Crystal  System  Functional  Remark  Initial-state oxygen 1s core-electron binding energy minus its mean value in the film without defects [eV]  O 1s binding energy shift in the initial-state approximation, relative to the same atom without the defect [eV]
non-crystalline InGaZnO₄ formed by cooling at 3 kelvin per picosecond  O atom (bonded to 1 In, 1 Ga and 2 Zn; 3.57 Å from the defect) at interstitial H (charge +1; as a hydroxyl; nearest metals Zn at 2.4 Å, Zn at 2.5 Å, In at 2.7 Å, Ga at 2.7 Å and Zn at 2.8 Å)  r2SCAN  not checked against measurements; a learned potential made the glass; includes a lasting rearrangement of the glass; without the cell's charged background, about 0.2 eV higher per unit of positive charge; with the core hole its sign may differ  0.05  -0.06